Calculated properties

C₆H₁₈FeHgN₄Sb₂Se₅ (space group #2) by r2SCAN+rVV10 -> heat of formation -0.2 eV/atom
AgCuScY (space group #99) by r2SCAN meta-GGA -> Y 4d PDOS per atom integrated over occupied states 2.2, barycentre of the filled part of the Y 4d band referenced to the Fermi energy -1.85 eV, Sc 3d PDOS per atom integrated over occupied states 1.9, barycentre of the filled part of the Sc 3d band referenced to the Fermi energy -1.75 eV, Cu 3d PDOS per atom integrated over occupied states 9.7, barycentre of the filled part of the Cu 3d band referenced to the Fermi energy -3.20 eV
CaPb2TeO6 (space group P21/c) by r2SCAN shifted to the HSE06 gap -> lowest photon energy with direct absorption coefficient α_dir ≥ 1 μm⁻¹ 4.35 eV, calculated blueshift of the absorption onset from the bandgap 0.00 eV, lowest photon energy with direct absorption coefficient α_dir ≥ 10 μm⁻¹ 4.57 eV, α_dir(589 nm) 0.00 per μm, ideal solar cell efficiency for a 0.5 μm thick absorber with direct absorption only 0.0 %
Sr2RhIr3Ga4 (space group P-4m2) by r2SCAN meta-GGA -> Ir–Ga nearest-neighbor distance 2.49 Å, Rh–Ga nearest-neighbor distance 2.49 Å, Sr–Rh nearest-neighbor distance 3.26 Å
(NH₄)₃P₃O₆N₃H₃·H₂O (space group #4) by r2SCAN + spin-orbit coupling -> magnitude of the valence-band spin splitting 0.00 meV, CB spin splitting 0.00 meV
CN₃Zr₄ (space group #166) by r2SCAN meta-GGA -> interband ε2 at 0.5 eV 41, interband ε2 at 0.75 eV 28, interband ε2 at 1 eV 7.9, interband ε2 at 1.25 eV 3.5, interband ε2 at 1.5 eV 1.9, interband ε2 at 2 eV 1.1
Ca₆CuIn₃ (space group #11) by r2SCAN meta-GGA -> Bader partial charge averaged over Ca sites 1.24 e, Bader partial charge averaged over Cu sites -2.07 e, Bader partial charge averaged over In sites -1.80 e
CuPdSn₂ (space group #164) by r2SCAN meta-GGA -> abs(CQ) for Cu 25.8 MHz, highest ν_NQR(Cu) 12.9 MHz, tin electric field gradient (Vzz) 5.00 ×10²¹ V/m², ηQ(Sn) 0.00